Computed values

| compound | space group | method | result |
|---|---|---|---|
| orthorhombic LaZrFe₁₀ | Pmmm, no. 47 | r²SCAN with spin–orbit coupling | orbital moment of La for c-axis magnetisation -0.016 μB; orbital moment of Zr for c-axis magnetisation -0.021 μB; orbital magnetic moment of lanthanum with spins along the b axis -0.015 μB; orbital magnetic moment of zirconium with spins along the b axis -0.022 μB |
| monoclinic AcAl₂CrO₆ | C2/c, no. 15 | r²SCAN with spin–orbit coupling | orbital contribution to the Cr magnetic moment with spins oriented along [−0.03 0 1] -0.027 μB; orbital contribution to the Cr magnetic moment with spins oriented along [1 0 0.58] -0.027 μB |
| VWFe4 | P-3m1 | r²SCAN with spin–orbit coupling | W orbital magnetic moment (spin quantization axis along a) -0.080 μB |
| tetragonal Ba₂RhPt₄Sb₃ | P-4m2, no. 115 | r²SCAN with spin–orbit coupling | orbital moment of Rh for c-axis magnetisation 0.116 μB; Rh orbital magnetic moment (spin quantization axis along a) 0.132 μB |